First-principles data

Task: estimate the harmonic transition-state theory on RPBE//rev-vdW-DF2 result for WO<sub>2</sub>Br* → WO<sub>2</sub>* + Br* on W(110) (remark: an earlier saddle may be higher).
Answer: lg(k<sub>fwd</sub>/s⁻¹) at 200 °C 6.0, lg(k<sub>fwd</sub>/s⁻¹) at 300 °C 7.1, lg(k<sub>fwd</sub>/s⁻¹) at 400 °C 7.9 and log10 of the reverse reaction rate per site in s⁻¹ at unit coverages and 300 °C 2.2

Task: estimate the harmonic transition-state theory on r²SCAN+rVV10//rev-vdW-DF2 result for the reaction SiF* → F* + Si* on Si-terminated C49-TiSi2(021) (axes a < c < b) (remark: the same calculation in rev-vdW-DF2 missed its lab check on barriers; the surface itself rearranges).
Answer: lg(k<sub>fwd</sub>/s⁻¹) at 200 °C -1.3, lg(k<sub>fwd</sub>/s⁻¹) at 300 °C 1.2, lg(k<sub>fwd</sub>/s⁻¹) at 400 °C 2.9 and log10 of the reverse reaction rate per site in s⁻¹ at unit coverages and 300 °C 2.7

Task: estimate the harmonic transition-state theory on rev-vdW-DF2 result for CH<sub>3</sub>OH_ads → CH<sub>2</sub>OH_ads + H_ads on silicon-terminated NiSi<sub>2</sub>(111) (remark: this method missed its lab check on barriers).
Answer: lg(k<sub>fwd</sub>/s⁻¹) at 200 °C -3.7, lg(k<sub>fwd</sub>/s⁻¹) at 300 °C -0.8, lg(k<sub>fwd</sub>/s⁻¹) at 400 °C 1.2, log10 of the reverse reaction rate per site in s⁻¹ at unit coverages and 300 °C -2.7 and log10 of the reactive sticking coefficient at 300 °C -13.2

Q: What does harmonic transition-state theory on rev-vdW-DF2 give for the reaction Mo(CH3NCH2)(N(CH3)2)* → Mo(N(CH3)2)* + CH3NCH2* on Mo(321) (remark: this method missed its lab check on barriers)?
A: The lg(k<sub>fwd</sub>/s⁻¹) at 200 °C is 5.4, the lg(k<sub>fwd</sub>/s⁻¹) at 300 °C is 6.8, the lg(k<sub>fwd</sub>/s⁻¹) at 400 °C is 7.8 and the log10 of the reverse reaction rate per site in s⁻¹ at unit coverages and 300 °C is 7.3.